DFT results

Cu2Pt3W(101) surface [P4/mmm, No. 123], 5.4 Å thick film by r2SCAN → mean distance to the nearest neighbour 2.553 Å, distance between the film's outermost nuclei 4.476 Å, shortest distance between two atoms 2.470 Å
rhombohedral graphite (C) [R-3m, No. 166], substitutional Li impurity, 1 out of 64 by HSE06 (remark: doubtful: the cell's symmetry or starting geometry may have kept it from a lower structure) → net spin moment of the cell 3 μB, largest spin moment on one atom 0.474 μB